{"formula": "reaction Ir(C2H4)2(acac)* + O* → Ir(C2H4)2* + CH3C(O)2CHC(CH3)O* on Ir(100)", "case": "acac: acetylacetonate", "xc": "r2SCAN+rVV10//rev-vdW-DF2", "remark": "this method puts whole depositions too far uphill; a bond is so stretched that an adsorbate may be little more than its pieces", "reaction energy (each species adsorbed separately) [eV]": -0.94}
{"formula": "Cu", "sg": "Fm-3m", "case": "randomly distributed Nb_Cu substitutional defects, 2.9 per 100 lattice sites", "xc": "LDA on PBEsol geometries", "density of states at the Fermi level [states/(eV atom)]": 0.35}
{"formula": "clean monoclinic HfO2(-111) surface", "case": "etch step F2(g) → F (on 1 Hf) + F (on 2 Hf), with the surface's O-Hf and O-O formed, and Hf-O parted (F2 breaking its F-F bond), 1.31 nm² cell", "xc": "RPBE//r2SCAN+rVV10", "remark": "not checked against measurements; other bonds change too", "reaction energy (from the separated reactants to the product) [eV]": -2.48}
{"formula": "amorphous Ga-Zn-O with Ga:Zn = 1:5", "case": "O atom (bonded to 4 Zn; 2.89 Å from the defect) at an O vacancy (charge +2; the missing O was bonded to 2 Ga and 1 Zn; nearest metals Ga at 2.1 Å, Zn at 2.6 Å, Zn at 3.0 Å, Ga at 3.3 Å and Zn at 3.4 Å)", "xc": "r2SCAN", "remark": "not checked against measurements; a learned potential made the glass; without the cell's charged background, about 0.2 eV higher per unit of positive charge; with the core hole its sign may differ", "initial-state O 1s binding-energy shift (relative to its element's mean in the defect-free film) [eV]": 0.43, "initial-state O 1s binding-energy shift (relative to the same atom without the defect) [eV]": 0.46}
{"formula": "α-cristobalite SiO2(101) with a single-silanol density of 4.9 nm⁻²", "case": "band of the Hf-N stretch of N bonded to two C, Hf and Zn (mixed with the skeletal bend at N bonded to two C, Hf and Zn; skeletal bend at Zn bonded to N and three O; one mode per cell) at the reacting site after the step Zn-O-H* + Hf(NMe2)4 → Zn-O-Hf(NMe2)3* + HNMe2 (earlier: ZnMe2 binds at O-H and loses Me as CH4, then H2O replaces the grafted group's Me with OH, releasing CH4), 1.6 nm² cell", "xc": "PBEsol", "remark": "not checked against measurements; the product may have lower forms; rough, from few k-points", "infrared intensity (per cell, summed over both in-plane directions) [km/mol]": 16}
{"formula": "gaseous GeH3(vinyl)", "case": "name: vinylgermane", "xc": "binary-encounter-Bethe (BEB) theory on G0W0 levels//ωB97X-D3(BJ)", "remark": "this method missed its lab check", "peak total electron-impact ionization cross section [Å²]": 9.96}
{"formula": "rutile SnO2", "sg": "P42/mnm", "case": "Zn on Sn's site, charge -2", "xc": "PBEsol (partly with r2SCAN force constants) + T-matrix", "remark": "not checked against measurements; the defect's scattering is probably a little low; a charged defect's resonance can depend on the cell's size; the change in the bonds probably reaches beyond the atoms calculated", "lowest resonant phonon-scattering frequency (sharp or broad, from the scattering phase shifts) [THz]": 5.9}
{"formula": "bond scission of adsorbed SiH2 that gives SiH* and H* on rhodium (100)", "xc": "harmonic transition-state theory on rev-vdW-DF2", "remark": "this method missed its lab check on barriers; no saddle, as the path falls straight to the products; a reactant or product has no intact minimum", "log10 of the backward rate constant in s⁻¹ (300 °C, per site at unit coverages)": -1.4}
{"formula": "hexagonal GeO2", "case": "Hf-for-Ge substitution neighboring a vacant O site, charge +2", "xc": "r2SCAN", "remark": "such values missed their lab check", "initial-state O 1s binding-energy shift from the perfect crystal (one atom 4.8 Å from the defect's centre) [eV]": 2.69, "initial-state O 1s binding-energy shift from the perfect crystal (one atom 4.9 Å from the defect's centre) [eV]": 1.57, "initial-state O 1s binding-energy shift from the perfect crystal (one atom 5.0 Å from the defect's centre) [eV]": 1.65, "initial-state Ge 2p binding-energy shift from the perfect crystal (one atom 5.9 Å from the defect's centre) [eV]": 1.45, "initial-state Ge 2p binding-energy shift from the perfect crystal (one atom 6.0 Å from the defect's centre) [eV]": 1.41}
{"formula": "one Cu atom adsorbed on two Ag monolayers grown pseudomorphically on Pt(111)", "xc": "r2SCAN+rVV10", "remark": "this method missed its lab check on metal adatoms; the slab's magnetism may be an artefact; the added element's arrangement is assumed", "adsorption energy from the free atom (negative if bound) [eV]": -2.810}
{"formula": "zinc-blende GaAs", "case": "Ga-on-As antisite neighboring a S-for-As substitution, charge +1, spin 1, about Cs symmetry, nucleus: Ga with 3 As at 2.44 to 2.47 Å and 1 Ga at 2.52 Å, 2.52 Å from the atom with the most spin", "xc": "r2SCAN on HSE06 geometries", "remark": "the ground state is unsure", "net spin on the atom (in its Voronoi cell) [electrons]": 0.144}
{"formula": "As DB with one Al, one Ga and one In back bond near the Al2O3/As-terminated In0.5Ga0.5As(001) interface", "case": "1.1 Å into the In0.5Ga0.5As from interface 1, the upper As-terminated (001) face of In0.5Ga0.5As against Al2O3, total charge 0, reaction: As-H + H2O → As-OH + H2", "xc": "r2SCAN+rVV10", "remark": "one path at one site in one model; an end point may not be fully relaxed; may include a change elsewhere in the stack; the path dips below its end; not checked against measurements", "reaction energy (final less initial state) [eV]": 1.17}
{"formula": "amorphous In-Ga-Zn oxide (In:Ga:Zn = 3:1:1)", "case": "O atom (bonded to 2 In and 2 Ga; 3.98 Å from the defect) at interstitial H (charge -1; as H on metal; nearest metals In at 1.9 Å, In at 2.0 Å, Zn at 2.7 Å, Ga at 2.9 Å and In at 3.4 Å)", "xc": "HSE06 on r2SCAN geometries", "remark": "such values missed their lab check; a learned potential made the glass; usually not the lowest form at this charge", "quadrupole coupling C_Q of ¹⁷O [MHz]": 2.39}
{"formula": "amorphous In-Ga oxide (In:Ga = 1:2)", "case": "O atom (neighbours Ga at 1.83 Å (which has 4 O), In at 2.04 Å (5 O), In at 2.12 Å (5 O); 2.56 Å from the defect) at interstitial H (charge -1; as H on metal; nearest metals Ga at 1.7 Å, In at 1.9 Å, Ga at 3.1 Å, Ga at 3.2 Å and In at 3.2 Å)", "xc": "r2SCAN ΔSCF", "remark": "not checked against measurements; a learned potential made the glass; usually not the lowest form at this charge; includes a lasting rearrangement of the glass; without the cell's charged background, about 0.2 eV higher per unit of positive charge", "core-level O 1s binding-energy shift (relative to its element's mean in the defect-free film) [eV]": 0.00}
{"formula": "AlN(10-10) slab with a single H adsorbed on every top-layer N and a single NH2 on every top-layer Al", "case": "band of the bend of NH bonded to three Al (the 3rd highest in wavenumber of 4 such; one mode per cell) at the reacting site after the step N-H* + HfCl4 → N-HfCl3* + HCl, 0.9 nm² cell", "xc": "r2SCAN+rVV10", "remark": "noisy force constants; the product may have lower forms", "harmonic wavenumber [cm-1]": 962}
{"formula": "Ir_2 cluster on the clean m-ZrO2(-111) surface", "case": "lowest heaped or upright form", "xc": "r2SCAN+rVV10", "remark": "the heaped form may be barely stable, or a saddle", "shortest Ir-Ir distance within the cluster [Å]": 2.26, "shortest distance to a surface O atom [Å]": 2.11, "net Bader charge on the cluster [e]": -0.01, "net Hirshfeld spin moment on the cluster [μB]": 2.0, "adhesion energy against the free cluster frozen in this shape (positive if bound) [eV]": 2.54}